First-principles data

K2PdF3Br (Amm2), (010) surface, 9.9 Å film; GGA-PBEsol; γ_surf 0.33 J/m2
Zn3AuPt2(110) (#123), d_slab = 6.0 Å; GGA-PBEsol; γ_surf 1.58 J/m2
LiCrGe2O6 (C2/c), (010) surface, 8.5 Å film; PBEsol+U (remark: doubtful: it includes the strain energy of another functional's geometry); γ_surf 1.83 J/m2
K2TlCl3 (Immm), (001) surface, 20.0 Å film; r²SCAN+D3(BJ)-ATM; γ_surf 0.36 J/m2
Sc3Ru2Al (P4/mmm), (101) surface, 9.2 Å film; GGA-PBEsol; γ_surf 2.17 J/m2
Ir4Mn(110) (#87), d_slab = 8.5 Å; SevenNet-l3i5 (machine-learned potential) (remark: not the ground state); γ_surf 2.59 J/m2
V2MoO6 (P42/mnm), (001) surface, 4.1 Å film; HSE (remark: doubtful: it includes the strain energy of another functional's geometry); γ_surf 1.21 J/m2
Mo6Ti(100) (#69), d_slab = 6.3 Å; GGA-PBEsol; γ_surf 3.42 J/m2
Sc2SbBi(100) (#57), d_slab = 8.3 Å; HISS (remark: doubtful: it includes the strain energy of another functional's geometry); γ_surf 0.94 J/m2
Ag2SiTe3(010) (#44), d_slab = 12.9 Å; GGA-PBEsol; γ_surf 0.21 J/m2
Co (P6/mmm), (0001) surface, 8.0 Å film; HSE (remark: doubtful: it includes the strain energy of another functional's geometry); γ_surf 1.25 J/m2 [expt.: Co (phase not stated): mean surface energy = 2.282 J/m² (high temperature, printed temperature unit doubtful)]
Cu5Ag(110) (#38), d_slab = 5.5 Å; GGA-PBEsol; γ_surf 1.66 J/m2
Pd8Pt(001) (#139), d_slab = 5.8 Å; r²SCAN; γ_surf 1.78 J/m2
Cu3Ni4Co(11-20) (#156), d_slab = 4.9 Å; SOGGA (remark: doubtful: it includes the strain energy of another functional's geometry); γ_surf 2.58 J/m2
Sr2P(001) (#227), d_slab = 12.5 Å; HSE (remark: doubtful: it includes the strain energy of another functional's geometry); γ_surf 0.43 J/m2
Hf4C2SiGe (P-6m2), (11-20) surface, 8.1 Å film; r²SCAN; γ_surf 2.25 J/m2